We ran MACE-MPA-0 (machine-learned potential) on PbHgSe2 (space group R-3m) and found that its frequency of the lowest Γ-point optical mode (negative values denote imaginary frequencies) is 30.84 cm⁻¹.

When RuCo2Cu (space group C2/m) is calculated with SevenNet-0 (machine-learned potential) (remark: not the ground state), the frequency of the lowest Γ-point optical mode (negative values denote imaginary frequencies) is 88.38 cm⁻¹.

When Rh4PdNiS8 (space group F-43m, No. 216) is calculated with MACE-MPA-0 (machine-learned potential), the frequency of the lowest Γ-point optical mode (negative values denote imaginary frequencies) is 78.03 cm⁻¹.

When Au7Ta (space group Im-3m, No. 229) is calculated with revPBE, the frequency of the lowest Γ-point optical mode (negative values denote imaginary frequencies) is -47.39 cm⁻¹.